- 3-atom tin cluster supported on the bare (10$\bar{1}$0) surface of wurtzite ZnO, lowest form found, unreacted with the surface: rev-vdW-DF2 (remark: the same calculation in r2SCAN+rVV10 missed its lab check; the program warned about an electronic state) binding energy per atom against free atoms (positive if bound) 3.20 eV
- adsorbed magnesium cluster of 2 atoms on clean InP(110), lowest form found, unreacted with the surface: HSE06+D3(BJ)//r²SCAN+rVV10 (remark: the same calculation in r2SCAN+rVV10 missed its lab check; the flat form isn't level) binding energy per atom against free atoms (positive if bound) 1.53 eV
- a 2-atom Pt cluster on monolayer MoSe2, lowest form found, unreacted with the surface: DFT (PBEsol) (remark: the same calculation in r2SCAN+rVV10 missed its lab check; the program warned about an electronic state; the flat form isn't level) binding energy per atom against free atoms (positive if bound) 3.48 eV
- 6-atom In nanocluster on the (101) face of α-cristobalite SiO$_{2}$ carrying 2.4 Me3SiO groups/nm² and 2.4 OH groups/nm², lowest form found, unreacted with the surface: HSE06+D3(BJ)//r²SCAN+rVV10 (remark: the same calculation in r2SCAN+rVV10 missed its lab check; may include a change of the surface itself) binding energy per atom against free atoms (positive if bound) 1.68 eV
- 2-atom iron cluster on the bare (110) surface of rutile TiO$_{2}$, lowest form found, unreacted with the surface: HSE06+D3(BJ)//r²SCAN+rVV10 (remark: the same calculation in r2SCAN+rVV10 missed its lab check; depends on the slab's thickness) binding energy per atom against free atoms (positive if bound) 2.50 eV